CdIn$_{4}$P$_{4}$S (R3m); r2SCAN+rVV10; mean atomic volume 25 Å^3/atom
Pt$_{7}$AlSn$_{2}$ (I4/mmm); r²SCAN; rigidity modulus 56.5 GPa; elastic modulus (E) 154 GPa; Poisson's ratio (μ) 0.36; crystallographic density D$_{x}$ 15.5 g cm⁻³; bulk modulus B 188 GPa; A$_{U}$ 0.74
LiGdAuAl (F$\bar{4}$3m); r²SCAN; VB1–VB2 splitting in the spin channel of the VBM 0.29 eV
ε-iron(III) oxide-hydroxide; r2SCAN+U; E$_{f}$ -1.5 eV/atom; vs measured: FeO(OH) (goethite (α), Pnma): formation enthalpy = -559.3 kJ/mol (298 K)
Ba2MgThSe5 (Cmc21); r2SCAN+rVV10; Ba 5p PDOS per atom integrated over occupied states 6.0; Ba 5p-band center vs. VBM (occupied states) -12.06 eV; Th 6d PDOS per atom integrated over occupied states 2.3; Th 5f PDOS per atom integrated over occupied states 0.6; Th 5f-band center vs. VBM (occupied states) -1.07 eV; Se 4p PDOS per atom integrated over occupied states 5.1
AgCrTiS4 (P2); r2SCAN shifted to the HSE06 gap; calculated blueshift of the absorption onset from the bandgap 0.18 eV; direct-transition absorption onset at α = 10 × 10⁴ cm⁻¹ 1.69 eV; 589 nm absorption coefficient due to k-conserving transitions 29 per μm; ideal PCE at 0.5 μm absorber thickness (direct transitions only) 28.7 %
Ca$_{2}$LaIr$_{9}$ (R$\bar{3}$m); r²SCAN; ratio of absorption cross-section to particle volume for a small sphere suspended in water at wavelengths of 400 to 700 nm 12 μm²/μm³; ratio of absorption cross-section to particle volume for a small sphere suspended in water at wavelengths of 700 to 1350 nm 3.2 μm²/μm³
CsCuF$_{4}$ (I4/mcm); HSE06; calculated minimum direct band gap 4.16 eV; calculated band-gap energy (incl. SOC) 4.14 eV
Fr$_{3}$Pu$_{2}$Cl$_{8}$ (P$\bar{1}$); r2SCAN+rVV10; Pu magnetic moment 5.08 μB
Ti$_{3}$Co$_{2}$Ag (P4/mmm); r²SCAN; principal EFG component V$_{zz}$ at the Co site 0.40 ×10²¹ V/m²; quadrupole asymmetry parameter for cobalt 0.00; magnitude of C$_{Q}$(Co) 4.02 MHz; position of the highest-frequency peak in the cobalt NQR spectrum 0.862 MHz; principal EFG component V$_{zz}$ at the Ag site -3.03 ×10²¹ V/m²; quadrupole asymmetry parameter for silver 0.00
Cs$_{3}$Ca$_{2}$PuO$_{6}$ (C2/m); r2SCAN shifted to the HSE06 gap; direct-transition absorption onset at α = 1 × 10⁴ cm⁻¹ 3.82 eV; calculated blueshift of the absorption onset from the bandgap 1.00 eV; direct-transition absorption onset at α = 10 × 10⁴ cm⁻¹ 4.71 eV; 589 nm absorption coefficient due to k-conserving transitions 0.00 per μm; ideal PCE at 0.5 μm absorber thickness (direct transitions only) 1.5 %
germanium oxide (Ama2); r2SCAN + SOC; SOC-induced valence-band spin splitting 0.00 meV; energy separation of the spin-split conduction bands 0.00 meV
potassium hydrogen disulfate (P2$_{1}$/c); r²SCAN; m*$_{DOS}$ (electrons) 0.66 m0; effective density of states for electrons at T = 300 K 1.4e+19 cm⁻³; energy separation to the next conduction band 0.56 eV; hole effective mass 43 m0; m*$_{DOS}$,h 20 m0; hole effective density of states (Nv) at 300 K 2.3e+21 cm⁻³
Sc$_{2}$Mg$_{2}$Ag$_{2}$CdTl (P$\bar{4}$m2); r²SCAN; reflectance dip wavelength 540 nm; reflectance at the dip minimum 36 %
Sc$_{2}$MoRh$_{5}$B$_{2}$ (P4/mbm); r²SCAN; reflectance dip wavelength 660 nm; reflectance at the dip minimum 48 %
Pd$_{2}$PtAu$_{2}$ (R$\bar{3}$m); r²SCAN; E$_{f}$ 0.0 eV/atom